C at the symmetric Σ11 (113)[11̄0] tilt GB in face-centered cubic Ir, solute coverage 1.17 atoms/nm² by DFT-PBEsol (remark: the same calculation in r2SCAN missed its lab check) => segregation energy at the most favorable segregation site, referenced to the lowest-energy bulk Ir site (negative means segregation is favorable) -0.56 eV